With r²SCAN, we obtain for the (10-1) surface of CoPd5Si2 (space group P21/m) an E_vac − E_F of 4.5 eV.

Calculations on orthorhombic Sn2RuY (space group Cmcm) (non-spin-polarized) with r²SCAN yield an atomic volume of 22 Å³ per atom.

With r²SCAN+D4, we obtain for trigonal Sb2Po2Se (space group P-3m1) a rigidity modulus of 15 GPa and a Young modulus of 39 GPa.

With r²SCAN+rVV10, we obtain for monoclinic Cu2SiO6Se (space group P2_1/c) a crystallographic density D_x of 4.54 g/cc, a ΔE vs. competing phases of 42 meV/atom and an atomisation energy per atom of 4.74 eV atom⁻¹.

Calculations on triclinic GaPdF7 (space group P-1) with r²SCAN+rVV10 yield a crystallographic density D_x of 4.95 g/cc, a ΔE vs. competing phases of 14 meV/atom and an atomisation energy per atom of 3.59 eV atom⁻¹.

Calculations on the (112) surface of Li2HgTe2 (space group I-42d) with r²SCAN+rVV10 yield a specific surface energy of 0.2 J/m^2.

With r²SCAN, we obtain for the tetragonal LiPN2(110) surface (space group I-42d) a valence band maximum below the vacuum level of 6.3 eV.

With r²SCAN, we obtain for monoclinic Ca2GaC2N5 (space group Cm) a formation energy of -0.9 eV atom⁻¹.